crystal	theory	remark	D(0 K) [eV]
SiCl2(NH3)⁺ + Cl dissociation pathway of isolated SiCl3(NH3)⁺	ωB97M-V//ωB97X-D3(BJ)	not checked against measurements	4.83
the gas-phase dissociation AlCl2(OCH2CF3)⁻ → AlCl(OCH2CF3) + Cl⁻	ωB97M-V//ωB97X-D3(BJ)	not checked against measurements	2.67